Simulation summary

## As2 Ga2 In6 P1 Sb5 in Cm
DFT-PBEsol results
cell volume per atom: 30.3 Å^3/atom